First-principles data

Mo1 S3 Se1 Ti1 (No. 156) by BEEF-vdW => DOS within ~0.2 eV of E_F 0.380 states/eV per atom
Ti-Ni-Al compound Ti2Ni3Al (No. 123) by MS-PBEl => enthalpy of formation -0.49 eV/atom
Nb-Cu-Ag compound Nb6Cu3Ag (No. 38), under biaxial strain of -2.25% in the (010) plane by HSE06 => cell volume per atom 15.7 Å3/atom
Lu6WS12 (lutetium tungsten sulfide) (No. 148) by PBEsol => minimum optical phonon frequency ω_min at the Γ point (imaginary modes negative) -75.43 cm⁻¹